Simulation summary

Within r²SCAN+rVV10, a vacuum-separated HfO₂ (110) slab containing 8 cation layers and constructed from the monoclinic structure (space group P21/c) (O → 2 F substitution, 1 per 38 Å² on each side) (remark: not checked against measurements) is found to have a surface stress along the cell's 5.25 Å edge (positive if tensile) of -0.69 N/m, a surface stress perpendicular to the cell's 5.25 Å edge (positive if tensile) of 0.99 N/m and a magnitude of the shear surface stress along the cell's 5.25 Å edge of 0.34 N/m.